Simulation summary

bare Pt(111), ordered monolayer of the phosphonic acid C11H26NO3P (R-PO(OH)2 → RPO3H* + ½ H2, R = 11-aminoundecyl), 5 molecules per nm², 1 per cell by optB88-vdW on rev-vdW-DF2 geometries (remark: not checked against measurements; noisy by about 0.05 eV) → surface work function prior to functionalisation 5.99 eV
bare Al(111), ordered monolayer of the carboxylic acid C7H6O2 (R-COOH → RCOO* + ½ H2, R = phenyl), 4.84 molecules per nm², 2 per cell by optB88-vdW on rev-vdW-DF2 geometries (remark: not checked against measurements; noisy by about 0.05 eV) → surface work function prior to functionalisation 4.21 eV
uncoated RuO2(110) substrate, ordered monolayer of the alcohol C4H10O (R-OH → RO* + H*, R = butyl, H* on a surface anion), 5.1 molecules per nm², 2 per cell by optB88-vdW on rev-vdW-DF2 geometries (remark: not checked against measurements; r2SCAN+rVV10's magnetism here may be an artefact; noisy by about 0.05 eV) → surface work function prior to functionalisation 5.75 eV
(111) face of bare iridium, ordered monolayer of the carboxylic acid C12H22O2 (R-COOH → RCOO* + ½ H2, R = undec-10-enyl), 3.93 molecules per nm², 1 per cell by optB88-vdW on rev-vdW-DF2 geometries (remark: not checked against measurements; noisy by about 0.05 eV) → surface work function prior to functionalisation 5.77 eV
(110) face of bare tantalum, ordered monolayer of the phosphonic acid C7H9O3P (R-PO(OH)2 → RPO3H* + ½ H2, R = benzyl), 4.35 molecules per nm², 2 per cell by optB88-vdW on rev-vdW-DF2 geometries (remark: not checked against measurements; noisy by about 0.05 eV) → surface work function prior to functionalisation 4.99 eV
bare CoSi2(111), ending in a Si-Co-Si trilayer, ordered monolayer of the carboxylic acid C7H6O2 (R-COOH → RCOO* + ½ H2, R = phenyl), 3.28 molecules per nm², 2 per cell by optB88-vdW on rev-vdW-DF2 geometries (remark: not checked against measurements; noisy by about 0.05 eV) → surface work function prior to functionalisation 5.31 eV
(110) face of bare niobium, ordered monolayer of the carboxylic acid C5H10O2 (R-COOH → RCOO* + ½ H2, R = butyl), 3.72 molecules per nm², 2 per cell by BEEF-vdW on rev-vdW-DF2 geometries (remark: not checked against measurements) → surface work function prior to functionalisation 4.67 eV
(0001) face of bare cobalt, ordered monolayer of the carboxylic acid C13H23F3O2 (R-COOH → RCOO* + ½ H2, R = 12,12,12-trifluorododecyl), 3.17 molecules per nm², 1 per cell by optB88-vdW on rev-vdW-DF2 geometries (remark: not checked against measurements; noisy by about 0.05 eV) → surface work function prior to functionalisation 5.24 eV
(111) face of bare gold, ordered monolayer of the carboxylic acid C7H6O2 (R-COOH → RCOO* + ½ H2, R = phenyl), 3.92 molecules per nm², 2 per cell by optB88-vdW on rev-vdW-DF2 geometries (remark: not checked against measurements; noisy by about 0.05 eV; without the herringbone reconstruction) → surface work function prior to functionalisation 5.51 eV
bare Ni(111), ordered monolayer of the sulfonic acid C4H10O3S (R-SO3H → RSO3* + ½ H2, R = butyl), 3.85 molecules per nm², 1 per cell by optB88-vdW on rev-vdW-DF2 geometries (remark: not checked against measurements; noisy by about 0.05 eV) → surface work function prior to functionalisation 5.39 eV
(110) face of bare copper, ordered monolayer of the thiol C12H26S (R-SH → RS* + ½ H2, R = dodecyl), 3.72 molecules per nm², 1 per cell by BEEF-vdW on rev-vdW-DF2 geometries (remark: not checked against measurements) → surface work function prior to functionalisation 4.66 eV
(110) face of bare molybdenum, ordered monolayer of the carboxylic acid C12H22O2 (R-COOH → RCOO* + ½ H2, R = undec-10-enyl), 3.58 molecules per nm², 1 per cell by rev-vdW-DF2 (remark: not checked against measurements) → surface work function prior to functionalisation 4.86 eV
(0001) face of bare rhenium, ordered monolayer of the phosphonic acid C10H6F17O3P (R-PO(OH)2 → RPO3H* + ½ H2, R = 1H,1H,2H,2H-perfluorodecyl), 3.81 molecules per nm², 1 per cell by optB88-vdW on rev-vdW-DF2 geometries (remark: not checked against measurements; noisy by about 0.05 eV) → surface work function prior to functionalisation 5.26 eV
(111) face of bare silver, ordered monolayer of the thiol C7H8S (R-SH → RS* + ½ H2, R = benzyl), 3.47 molecules per nm², 1 per cell by r2SCAN+rVV10 on rev-vdW-DF2 geometries (remark: not checked against measurements) → surface work function prior to functionalisation 4.57 eV
pristine (001) surface of β-Mo2N, ordered monolayer of the carboxylic acid C13H26O2 (R-COOH → RCOO* + ½ H2, R = dodecyl), 5.54 molecules per nm², 1 per cell by rev-vdW-DF2 (remark: not checked against measurements; r2SCAN+rVV10's magnetism here may be an artefact) → surface work function prior to functionalisation 4.14 eV
bare TiN(100), ordered monolayer of the alcohol C10H5F17O (R-OH → RO* + ½ H2, R = 1H,1H,2H,2H-perfluorodecyl), 2.8 molecules per nm², 1 per cell by optB88-vdW on rev-vdW-DF2 geometries (remark: not checked against measurements; noisy by about 0.05 eV) → surface work function prior to functionalisation 3.19 eV
bare θ-TaN(0001), ending in Ta, ordered monolayer of the thiol C10H5F17S (R-SH → RS* + ½ H2, R = 1H,1H,2H,2H-perfluorodecyl), 3.84 molecules per nm², 2 per cell by BEEF-vdW on rev-vdW-DF2 geometries (remark: not checked against measurements) → surface work function prior to functionalisation 5.25 eV
bare NiAl(110), ordered monolayer of the amine C10H6F17N (R-NH2 → RNH2*, R = 1H,1H,2H,2H-perfluorodecyl), 3.46 molecules per nm², 2 per cell by optB88-vdW on rev-vdW-DF2 geometries (remark: not checked against measurements; noisy by about 0.05 eV) → surface work function prior to functionalisation 4.90 eV
bare Rh(111), ordered monolayer of the sulfonic acid C18H38O3S (R-SO3H → RSO3* + ½ H2, R = octadecyl), 4.02 molecules per nm², 1 per cell by optB88-vdW on rev-vdW-DF2 geometries (remark: not checked against measurements; noisy by about 0.05 eV) → surface work function prior to functionalisation 5.45 eV